When AgBi5Nb4O18 (Cm) is calculated with r2SCAN, the electron mass (at 21° from [10−1]) is 0.82 m_e and the electron mass (at 21° from [101]) is 1.5 m_e.

When Ce4ThN5H4 (I-4) is calculated with r2SCAN, the electron mass (in the ab plane) is 27 m_e and the electron mass (along c) is 16 m_e.

We ran r2SCAN+rVV10 on tetragonal ThBiNSe$_{2}$ (No. 129) and found that its electron mass (in the ab plane) is 0.13 m_e and its electron mass (along c) is 5.4 m_e.

We ran r2SCAN+U+rVV10 on orthorhombic indium vanadium bromide (InVBr$_{3}$) (No. 62) and found that its electron mass (along b) is 0.28 m_e, its electron mass (along a) is 0.50 m_e and its electron mass (along c) is 21 m_e.

When monoclinic C$_{10}$H$_{12}$ClNO$_{3}$ (No. 4) is calculated with r2SCAN+rVV10, the electron mass (along b) is 3.4 m_e, the electron mass (at 8° from the normal to the bc plane) is 3.5 m_e and the electron mass (at 8° from c) is 16 m_e.

We ran r2SCAN on monoclinic MnZn$_{4}$OS$_{4}$ (No. 8) and found that its electron mass (at 15° from the normal to the bc plane) is 0.26 m_e and its electron mass (across that direction) is 0.29 m_e.

When TlCoInF6 (C2/m) is calculated with r2SCAN+U, the electron mass (along c) is 0.67 m_e, the electron mass (along b) is 2.2 m_e and the electron mass (normal to the bc plane) is 5.9 m_e.

When monoclinic Ba$_{3}$As$_{2}$S$_{7}$ (No. 15) is calculated with r2SCAN+rVV10, the electron mass (at 20° from [10−1]) is 1.4 m_e, the electron mass (along b) is 2.9 m_e and the electron mass (along [101]) is 4.8 m_e.

When Ca(BH4)2 (P42/m) is calculated with r2SCAN, the electron mass (in the ab plane) is 1.0 m_e and the electron mass (along c) is 1.2 m_e.

We ran r2SCAN on Ag2BiGaS4 (Pmn21) and found that its electron mass (along c) is 0.38 m_e, its electron mass (along a) is 0.55 m_e and its electron mass (along b) is 0.95 m_e.

We ran r2SCAN+rVV10 on triclinic MoO$_{3}$·H$_{2}$O (No. 2) and found that its electron mass (at 2° from a) is 2.8 m_e, its electron mass (at 9° from [1−1−1]) is 17 m_e and its electron mass (at 2° from [01−1]) is 24 m_e.

We ran r2SCAN on monoclinic strontium chromium oxide (Sr$_{2}$CrO$_{5}$) (No. 12) and found that its electron mass (at 3° from c) is 8.3 m_e, its electron mass (along b) is 10 m_e and its electron mass (at 3° from the normal to the bc plane) is 21 m_e.

We ran r2SCAN+U on trigonal CrLaTeO$_{6}$ (No. 163) and found that its electron mass (in the ab plane) is 1.1 m_e and its electron mass (along c) is 2.7 m_e.

We ran r2SCAN+rVV10 on monoclinic thallium promethium erbium selenide (Tl$_{3}$PmEr$_{2}$Se$_{6}$) (No. 12) and found that its electron mass (along a) is 0.48 m_e, its electron mass (along b) is 0.59 m_e and its electron mass (normal to the ab plane) is 3.2 m_e.

When MgVSiO5 (Cc) is calculated with r2SCAN+U, the electron mass (at 3° from c) is 1.4 m_e, the electron mass (at 3° from the normal to the bc plane) is 8.3 m_e and the electron mass (along b) is 8.5 m_e.

When orthorhombic potassium bismuth telluride (K$_{8}$Bi$_{2}$Te) (No. 71) is calculated with r2SCAN+rVV10, the electron mass (along a) is 0.16 m_e, the electron mass (along b) is 0.16 m_e and the electron mass (along c) is 0.18 m_e.